First-principles data

Task: estimate the r²SCAN+rVV10 result for Cs2S3Sb2Te (P-1).
Answer: average volume per atom 34.4 Å³/atom

Task: estimate the DFT-r2SCAN result for Bi2(SO4)2(S2O3) (Cc).
Answer: density 4.84 g/cm3, signed distance to the hull of all other phases (positive above) 35 meV atom⁻¹ and cohesive energy per atom 4.12 eV per atom

Task: estimate the DFT-HSE06 result for Sr2La2Mg2TaSbO12 (P1).
Answer: theoretical E_gap 6.08 eV

Task: estimate the SCAN result for IrSn2 (Fm-3m).
Answer: density 11.31 g/cm3 and density of states at the Fermi energy 0.39 per eV per atom